DFT results

According to r2SCAN, interstitial nickel at the basal 30° Shockley partial with an carbon core in SiC (space group P63mc) (4H polytype, Burgers vector 1/3⟨1-100⟩, line along ⟨11-20⟩, glide plane (0001), core structure: glide set, with its core atoms paired along the line, one defect per 12.3 Å of line) has a distance from Ni to its nearest atom (in the bulk, charge 0) of 1.98 Å, a Löwdin charge of Ni (in the bulk, charge 0) of 0.68 e and a relaxation volume (in the bulk, charge 0) of 8.6 Å³. At the r2SCAN level, substitutional Ni solute on the Zr site at the (0001) deformation fault (I2) in Zr (space group P63/mmc) shows a distance from Ni to its nearest atom (on the site nearest the fault plane) of 2.753 Å, a distance from Ni to its nearest atom (far from the fault) of 2.936 Å and a relaxation volume (far from the fault) of -15.2 Å³. According to r2SCAN, Ni_i in a-SiN:H ([H] = 20 at.%) (charge +2, mean over cells' lowest sites) (remark: this method missed its lab check; the glass is a bond-switching model; the guest binds to a flaw of the glass in some cells) has a distance from Ni to its nearest atom of 1.77 Å. At the r2SCAN level, nickel replacing germanium at the Shockley partial of 90° character in Ge (space group Fd-3m) (Burgers vector 1/6⟨112⟩, line along ⟨110⟩, glide plane (111), core structure: glide set, with the double-period reconstruction, one defect per 16.1 Å of line) shows a distance from Ni to its nearest atom (in the bulk, charge -1) of 2.3 Å, a Löwdin charge of Ni (in the bulk, charge -1) of 0.66 e and a Hirshfeld moment of Ni (in the bulk, charge -1) of 1.02 μB. According to PBEsol, Mo-site Ni impurity at the screw dislocation (b = 1/2⟨111⟩) in Mo (space group Im-3m) (Burgers vector 1/2⟨111⟩, line along ⟨111⟩, one defect per 8.1 Å of line) has a distance from Ni to its nearest atom (at the core) of 2.6 Å, a Löwdin charge of Ni (at the core) of 0.41 e, a distance of its best site from the core's centre of 1.7 Å and an excess Voronoi volume of its best site in the clean core of 3.3 %.